DFT-r2SCAN run on PdCrO4 (I41md), (110) surface, 4.5 Å film finished: mean nearest-neighbour distance = 1.731 angstrom, film thickness (nucleus to nucleus) = 4.247 angstrom, min. internuclear distance = 1.655 angstrom
DFT-r2SCAN run on GeSiC (I-4m2), gallium at the silicon position (GaSi), substituted fraction x = 1/10 finished: c lattice constant = 15.10 angstrom, average of the 2 shortest interatomic distances from the doping site = 2.021 angstrom, relative change in volume per atom = -0.451 %
DFT-HSE06 run on LaAl (Cmcm), Cd substituting for Al (4-fold site), 12.5% Cd finished: mean density of states in a window of roughly ±0.4 eV centred on EF = 0.477 states/eV per atom
DFT-r2SCAN run on Ir3Rh3Ti2 (Pmmm) finished: mean density of states in a window of roughly ±0.4 eV centred on EF = 0.754 states/eV per atom
r2SCAN+D4 run on AgSCO3F3 (R-3), sheet, 1-layer finished: theoretical minimum direct energy gap = 3.906 eV
PET-OMat-S (machine-learned potential) run on In5AlAs3Sb3 (Amm2), neutral indium vacancy defect (VIn) (5-fold site), pure-element reservoirs, 24-atom supercell finished: ΔEf = 0.4 eV
DFT-r2SCAN run on Fe5Co2Ni (I4/mmm), neutral iron on the nickel site (FeNi), supercell of 32 atoms finished: mean density of states in a window of roughly ±0.4 eV centred on EF = 0.512 states/eV per atom, electron spin polarization in an energy window around EF = -46.82 %, net spin magnetization integrated over the cell = 75.44 μ_B, largest local spin magnetic moment μ_spin = 2.931 μ_B
optB86b-vdW run on KAgZrF6 (P312), neutral H interstitial, 27-atom cell, from the pure elements (remark: doubtful: it includes the strain energy of another functional's geometry) finished: ΔEf = 1.1 eV
DFT-r2SCAN run on NiAgCu2 (R3m) (remark: doubtful) finished: largest local spin magnetic moment μ_spin = 0.391 μ_B
r2SCAN+D3(BJ) run on InSb5Se4Te5 (Cm), sheet, 1-layer finished: mh* (harmonic average over directions) = 0.402 m₀
PET-MAD-S 1.6 (machine-learned potential) run on TaRh2Zn (I4/mmm), (100) surface, 8.1 Å film finished: γ_surf = 2.3 J/m²
MACE-MPA-0 (machine-learned potential) run on Ni3Au2CuSn2 (Pm), neutral copper on the nickel site (CuNi) (site 3 of 3), pure-element reservoirs, 32-atom supercell finished: ΔEf = 0.1 eV
rev-vdW-DF2 run on ordered PtSe1.4Te0.6 (P1), bromine at the tellurium position (BrTe) (site 3 of 3), substituted fraction x = 1/6 finished: mean density of states in a window of roughly ±0.4 eV centred on EF = 0.343 states/eV per atom
MACE-MPA-0 (machine-learned potential) run on ordered Sc0.5In0.375Al0.125N (Pm), neutral nitrogen interstitial (N_i), pure-element reservoirs, 32-atom supercell finished: ΔEf = 2.6 eV
HISS run on Mg2ZnN2 (I4/mmm), (100) surface, 9.4 Å film finished: theoretical band gap Eg = 0.0 eV
DFT-HSE06 run on Ti4GeSb7 (Pm), neutral Ti vacancy (site 4 of 4), 24-atom cell finished: mean density of states in a window of roughly ±0.4 eV centred on EF = 0.366 states/eV per atom